DFT results

Calculations on one adsorbed Zr atom on an Ag(100) substrate with GGA-PBEsol (remark: the same calculation in r2SCAN+rVV10 missed its lab check on metal adatoms) yield an adsorption energy relative to the free atom (negative = bound) of -4.115 eV.
With r2SCAN+rVV10, we obtain for a single Ti adatom on monolayer h-BN under 1.5% of biaxial tension (remark: this method missed its lab check on metal adatoms) an adsorption energy relative to the free atom (negative = bound) of -0.904 eV.
With HSE06+D3(BJ)//r2SCAN+rVV10, we obtain for one zinc atom adsorbed on a 1T-phase SnS2 monolayer (remark: the same calculation in r2SCAN+rVV10 missed its lab check on metal adatoms) an adsorption energy relative to the free atom (negative = bound) of -1.115 eV.
Calculations on a single W adatom on Al(111) with Pd in a quarter of its top layer with RPBE (remark: the same calculation in r2SCAN+rVV10 missed its lab check on metal adatoms; the adatom is metastable, as it's lower once it enters or rearranges the surface; the adatom is partly embedded, or the surface buckles under it; functionals disagree on its spin; the added element's arrangement is assumed) yield an adsorption energy relative to the free atom (negative = bound) of -4.382 eV.
Calculations on a single W adatom on Mo(110) with Zr in a quarter of its top layer with GGA-PBEsol (remark: the same calculation in r2SCAN+rVV10 missed its lab check on metal adatoms; the added element's arrangement is assumed) yield an adsorption energy relative to the free atom (negative = bound) of -7.423 eV.
Calculations on one adsorbed Re atom on an Pt(111) substrate with GGA-PBEsol (remark: the same calculation in r2SCAN+rVV10 missed its lab check on metal adatoms) yield an adsorption energy relative to the free atom (negative = bound) of -5.790 eV.
Calculations on one adsorbed Pt atom on an Os(0001) substrate with r2SCAN+rVV10 (remark: this method missed its lab check on metal adatoms) yield an adsorption energy relative to the free atom (negative = bound) of -5.873 eV.
With GGA-PBEsol, we obtain for one adsorbed Mn atom on a (0001)-oriented Ru substrate compressed by 3% along both in-plane directions (remark: the same calculation in r2SCAN+rVV10 missed its lab check on metal adatoms) an adsorption energy relative to the free atom (negative = bound) of -3.862 eV.